Simulation summary

When trigonal Cu2SrGeS4 (P3_221) is calculated with HSE06, the calculated energy gap is 2.4 eV. Experimentally, Cu2SrGeS4 (trigonal) has a band gap of 2.8 eV.